{"formula": "Sm3LaN4", "sg": "Pm-3m", "xc": "r2SCAN", "remark": "doubtful: the average over energy may be far from the value at the Fermi level itself, and can even change the other way", "density of states within about 0.2 eV of the Fermi level [states/eV per atom]": 0.576}
{"formula": "EuCuSBr", "sg": "P4/nmm", "xc": "MS1", "density of states within about 0.2 eV of the Fermi level [states/eV per atom]": 1.638, "spin polarisation near the Fermi level [%]": 97.74, "largest spin moment on one atom [μB]": 6.587}
{"formula": "Ta2C", "sg": "I4/mcm", "xc": "r2SCAN", "density of states within about 0.2 eV of the Fermi level [states/eV per atom]": 0.426}
{"formula": "MgSe2", "sg": "P63/mmc", "xc": "r2SCAN+D3(BJ)", "remark": "doubtful: the cell's symmetry or starting geometry may have kept it from a lower structure", "density of states within about 0.2 eV of the Fermi level [states/eV per atom]": 0.592, "energy relative to the Pa-3 structure [meV/atom]": 639.8}